Simulation summary

compound, symmetry, case, theory, remark, result
(110) TiNbO₄ surface, I4₁md, d_slab = 9.4 Å, HISS, -, computed smallest valence-to-conduction band gap at the same k-point 1.507 eV
CaLa₂In₉, P4/mmm, "neutral point defect V_{La}, 24-site supercell, all Δμ = 0 relative to the elemental phases", PET-OMat-S (machine-learned potential), -, ΔEf 2.6 eV
(110) RhNi₃Al₄ surface, P4/mmm, d_slab = 8.2 Å, PBEsol, -, mean density of states in a window of roughly ±0.2 eV centred on EF 0.543 states/eV per atom
(100) BaAl₂S₄ surface, P4/nbm, d_slab = 15.3 Å, HSE06, -, valence band maximum below the vacuum level 6.9 eV
CsKRhF₆, P3m1, -, OFR2, doubtful: it includes the strain energy of another functional's geometry, ΔEf -2.2 eV/atom
MgHg2Zn5S8, P3m1, "Ga substituting for Zn (site 4 of 5), 1 in 15", HSE06, -, computed highest occupied to lowest unoccupied eigenvalue gap 0.000 eV
Cu₂ZnSiTe₂Se₂, P1, -, sX-LDA, -, computed bandgap 1.2 eV
Ag₄Cu₃Al, P3m1, "point defect Zn_{Al}, 1-in-4 replacement", PBEsol, -, mean density of states in a window of roughly ±0.4 eV centred on EF 0.281 states/eV per atom
MgCu5, C2/m, "(100) surface, 11.6 Å film", WC, doubtful: it includes the strain energy of another functional's geometry, specific surface energy 2.1 J/m^2
PtSeTe, C2/m, "point defect Sb_{Te}, 1-in-12 replacement", r2SCAN, -, mean density of states in a window of roughly ±0.4 eV centred on EF 0.313 states/eV per atom
WRu2Si, -, "(110) film, about 8 Å thick (on the ordered crystal's own axes)", PBEsol, -, a 4.026 Å; unit cell dimension b 6.584 Å; mean distance to the closest neighbouring atom 2.490 Å; thickness excluding van der Waals radii 6.419 Å
Mo3Al8, C2/m, "(100) surface, 4.5 Å film", r2SCAN+SOC, -, mean density of states in a window of roughly ±0.2 eV centred on EF 0.552 states/eV per atom